First-principles data

DFT-r2SCAN predicts that perovskite CaCrO3 has an enthalpy of formation of -2.68 eV atom⁻¹.

DFT-r2SCAN gives CaGdHg2 in Fm-3m a largest local moment of 7.23 μB, a net magnetization of 0.00 T, a spin polarization ratio at the Fermi energy (absolute value) of 0.00 % and an E(lowest non-FM order) − E(FM) of -27 meV per magnetic atom.

perturbation theory (r2SCAN) predicts that B1 YN has an ε_∞ (AMSET input) of 9.6.

an independent-particle absorption spectrum (r2SCAN, shifted to HSE06's gap) predicts that Cu2BeGeTe4 in I-4 has a computed optical absorption edge minus bandgap of 0.40 eV, a birefringence at a wavelength of 589 nm of 0.159 and a 589 nm refractive index of 2.99.

HSEsol gives wurtzite ZnO in P6_3mc an enthalpy of formation of -1.60 eV atom⁻¹. Measurements on ZnO (P63mc) find a formation enthalpy of -350.46 kJ/mol, or -1.8161 eV/atom (single crystal, 298.15 K, calorimetry).

r2SCAN+U gives Sr2FeAlO6 in Fm-3m a magnetic moment per atom of 0.00 μB per atom.

r2SCAN+rVV10 gives Nb2O2(Se2O5)(SeO3)2 in Pc a frequency of the highest optical mode at q = 0 neglecting LO–TO splitting of 978 cm^-1, a dominant Raman peak position (120–400 cm⁻¹ window) of 192 cm^-1, a scattering efficiency S of the strongest band at Raman shifts from 120 to 400 cm⁻¹ of 564.2 10⁻⁹ per cm and steradian, a fraction of the full spectrum's integrated Raman intensity due to the strongest line from 120 to 400 cm⁻¹ of 10 % and a total Raman efficiency S_tot in the 120–400 cm⁻¹ window without LO lines of 2228.6 10⁻⁹ per cm and steradian.

DFT-r2SCAN gives KSr2TaO5 in Immm an elastic shear modulus of 51 GPa and a modulus of elasticity of 132 GPa.

DFT-r2SCAN gives the (021) surface of Ba2Zr3S8 in C2/m a surface energy per unit area of 0.47 J m-2.

DFT-r2SCAN gives 413 MAX phase AlTi4N3(10-10) a work function of 3.48 eV.

DFT-PBEsol predicts that Sr4As2O in I4/mmm has a high-frequency dielectric constant ε_∞ of 8.07, a lowest optical phonon frequency at Γ of 25 cm^-1, an ω_max(Γ) with LO–TO splitting of 387 cm^-1 and a mean infrared-active phonon frequency of 28 cm^-1.

r2SCAN+rVV10 gives AlCl3(001) in C2/m a surface energy per unit area of 0.08 J m-2.

DFT-r2SCAN predicts that Sc2IrGa(110) in Fm-3m has a work function of 3.73 eV.

r2SCAN+rVV10 gives Sr2MgH6 in P-3 a magnetic moment per atom of 0.00 μB per atom.

Boltzmann equation in r2SCAN gives SmMoO4Cl in C2/m a relative coherence contribution to the lattice thermal conductivity at 300 K (BTE, r2SCAN) of 16.49 %, a lattice thermal conductivity anisotropy ratio κ_max/κ_min at 300 K (BTE, r2SCAN) of 1.22, a worst-direction phonon thermal conductivity k_ph at 300 K (Boltzmann transport, r2SCAN) of 1.72 W/(m K), a mean relative phonon linewidth at 300 K (r2SCAN) of 4.3 % and an average lattice thermal conductivity at 300 K (r2SCAN) of 1.85 W/(m K).

r2SCAN+rVV10, with PBEsol's ε∞ gives Gd4Al4O11 in Pm a static ε_r of 24.0.

phonons at Γ and the response to a field (r2SCAN) gives Sr2GaGeP in P2_1/m an ε_static as supplied to AMSET of 21.8 and an effective polar optical phonon energy of 21 meV.

DFT-HSE06 predicts that Tb2PbTe in I4_1/amd (remark: 4f moments left out) has a magnetic moment per atom of 0.00 μB per atom.

DFT-r2SCAN gives Hf2Ge(101) in I4/mcm a surface energy per unit area of 2.12 J m-2.

DFT-r2SCAN predicts that Ca2GaSn in Amm2 has an enthalpy of formation of -0.68 eV atom⁻¹.

r2SCAN+rVV10 predicts that Ba2Si3O8 in P2_1/c has a calculated density of 4.01 g/cc, an energy relative to competing phases of -1 meV atom⁻¹ and an atomization energy per atom of 6.45 eV atom⁻¹. Measurements on it find a density of 3.93 g/cm³.

PBEsol+U, on the structure from r2SCAN+U predicts that WO2F in C2/c has a high-frequency dielectric constant ε_∞ of 5.59.

DFT-HSE06 predicts that Cd2GeS4 in I-4 has a computed VBM–CBM gap of 2.83 eV.

Boltzmann equation in r2SCAN gives ZnSiAsP in I212121 a relative coherence contribution to the lattice thermal conductivity at 300 K (BTE, r2SCAN) of 0.41 %, a lattice thermal conductivity anisotropy ratio κ_max/κ_min at 300 K (BTE, r2SCAN) of 1.08, a worst-direction phonon thermal conductivity k_ph at 300 K (Boltzmann transport, r2SCAN) of 19.06 W/(m K), a mean phonon Γ/ω at 300 K (r2SCAN BTE) of 0.71 % and an average lattice thermal conductivity at 300 K (r2SCAN) of 19.93 W/(m K).